First-principles data

InAs in F-43m, in shear on (111) along [-1-12], other stresses relaxed by r²SCAN (remark: on a k-mesh that may miss the band edges) → calculated bandgap under a shear strain of 17.5% 0.00 eV, calculated bandgap under a shear strain of 21% 0.00 eV, calculated bandgap under a shear strain of 24.5% 0.00 eV, calculated bandgap under a shear strain of 28% 0.00 eV, calculated bandgap under a shear strain of 31.5% 0.00 eV, calculated bandgap under a shear strain of 35% 0.00 eV
cubic BP in F-43m, fully relaxed (111)[1-10] shear deformation by HSE06 on r²SCAN geometries (remark: on a coarse k-mesh that may miss the band edges) → E_g at σ_max(r2SCAN) 0.00 eV